Computed values

compound	space group	functional	result
KH₂PO₄	Cc	DFT (r2SCAN)	electron mass (along b) 0.52 m_e; electron mass (at 2° from [10−1]) 0.54 m_e; electron mass (at 9° from [101]) 0.55 m_e
C12H19BiCl2N2	P-1	r2SCAN+rVV10	electron mass (at 16° from [11−1]) 2.1 m_e; electron mass (at 17° from a) 5.4 m_e; electron mass (at 10° from [011]) 21 m_e
C₄H₄BaO₆	P2₁/c	r2SCAN+rVV10	electron mass (at 10° from c) 3.6 m_e; electron mass (along b) 6.9 m_e; electron mass (at 10° from the normal to the bc plane) 17 m_e
NaInTe (sodium indium telluride)	Cmcm	r2SCAN+rVV10	electron mass (along c) 0.052 m_e; electron mass (along a) 0.91 m_e; electron mass (along b) 1.1 m_e
CsH₃As₄O₁₂	P1	DFT (r2SCAN)	electron mass (at 14° from a) 0.48 m_e; electron mass (at 13° from [01−1]) 0.61 m_e; electron mass (at 15° from [111]) 0.76 m_e
Rb₂H₂P₂O₆·2H₂O	P2₁/c	DFT (r2SCAN)	electron mass (at 15° from [10−1]) 0.74 m_e; electron mass (along b) 0.85 m_e; electron mass (at 26° from [101]) 1.2 m_e
CeSeBr	P2₁/c	r2SCAN+rVV10	electron mass (at 13° from c) 22 m_e; electron mass (at 13° from the normal to the bc plane) 46 m_e
YAgSe₂ (yttrium silver selenide)	P4̄2₁m	DFT (r2SCAN)	electron mass (in the ab plane) 0.47 m_e; electron mass (along c) 0.37 m_e
Li₂AgPS₄	Pmn2₁	DFT (r2SCAN)	electron mass (along a) 0.52 m_e; electron mass (along c) 1.2 m_e; electron mass (along b) 4.8 m_e
K₂NiMo₂O₈ (potassium nickel molybdenum oxide)	Cmce	r2SCAN+U	electron mass (along c) 4.4 m_e; electron mass (along a) 5.2 m_e
KCa4(BO3)3	Ama2	DFT (r2SCAN)	electron mass (along b) 0.51 m_e; electron mass (along a) 0.56 m_e; electron mass (along c) 0.66 m_e
ordered SnAs₀.₅P₀.₅	R3m	r2SCAN+rVV10	electron mass (in the ab plane) 0.36 m_e; electron mass (along c) 0.49 m_e
C₆H₈FeN₄O₃	P1̄	r2SCAN+rVV10	electron mass (at 9° from [1−10]) 9.8 m_e; electron mass (at 13° from [11−1]) 44 m_e
Ca₃Fe₂Zr₂SiO₁₂	I4₁/acd	r2SCAN+U	electron mass (along c) 13 m_e
Cu₂Mn(AsO₄)₂	P1̄	r2SCAN+U	electron mass (at 3° from the normal to the bc plane) 2.9 m_e; electron mass (at 19° from b) 6.5 m_e; electron mass (at 19° from the normal to the ab plane) 13 m_e
C16H20Fe4MoN4O20	I-42m	r2SCAN+rVV10	electron mass (in the ab plane) 30 m_e; electron mass (along c) 15 m_e
K₂Li₂PbO₄ (potassium lithium lead oxide)	C2/m	DFT (r2SCAN)	electron mass (along b) 0.45 m_e; electron mass (along a) 0.48 m_e; electron mass (normal to the ab plane) 0.64 m_e
CdUBr₆ (cadmium uranium bromide)	C2/m	r2SCAN+rVV10	electron mass (at 6° from [101]) 5.2 m_e; electron mass (along b) 30 m_e; electron mass (at 7° from [10−1]) 31 m_e
Sr₇O(BO₃)₄	C2/c	DFT (r2SCAN)	electron mass (at 17° from [10−1]) 0.62 m_e; electron mass (at 17° from [101]) 0.65 m_e
BaDy2CoO5	Immm	r2SCAN+U	electron mass (along c) 0.59 m_e; electron mass (along a) 0.81 m_e; electron mass (along b) 1.0 m_e
Ba₃ErNp₂O₉ (barium erbium neptunium oxide)	Cm	DFT (r2SCAN)	electron mass (along b) 14 m_e
Cu₄CoGe₂S₇	C2	DFT (r2SCAN)	electron mass (along b) 1.5 m_e; electron mass (at 9° from [101]) 2.0 m_e; electron mass (at 10° from [10−1]) 4.0 m_e
SrCdPF	P4/nmm	DFT (r2SCAN)	electron mass (in the ab plane) 0.24 m_e; electron mass (along c) 0.43 m_e
Rh₃TlSnS₂ (rhodium thallium tin sulfide)	R3̄m	DFT (r2SCAN)	electron mass (in the ab plane) 1.1 m_e; electron mass (along c) 0.75 m_e
K₂NpGeTe₄	P2/m	r2SCAN+rVV10	electron mass (along b) 4.1 m_e; electron mass (at 12° from a) 21 m_e
Cu2ZnSiSe4	I-4	DFT (r2SCAN)	electron mass (in the ab plane) 0.15 m_e; electron mass (along c) 0.15 m_e
YBi2O4I	P4/mmm	DFT (r2SCAN)	electron mass (in the ab plane) 0.19 m_e; electron mass (along c) 0.49 m_e
Rb2EuCl4	I4/mmm	r2SCAN+rVV10	electron mass (in the ab plane) 0.45 m_e; electron mass (along c) 0.48 m_e
CsMg(NH)(NH₂)	Pnma	DFT (r2SCAN)	electron mass (along c) 0.35 m_e; electron mass (along b) 0.40 m_e; electron mass (along a) 0.43 m_e
Sr4Th3ZrN8	R-3m	DFT (r2SCAN)	electron mass (in the ab plane) 0.45 m_e; electron mass (along c) 0.46 m_e
SrGaUO₅ (strontium gallium uranium oxide)	C2/c	r2SCAN+U	electron mass (along c) 1.4 m_e; electron mass (along b) 16 m_e; electron mass (normal to the bc plane) 37 m_e
CsUBr₅ (cesium uranium bromide)	C2/c	r2SCAN+U	electron mass (along b) 22 m_e; electron mass (along a) 23 m_e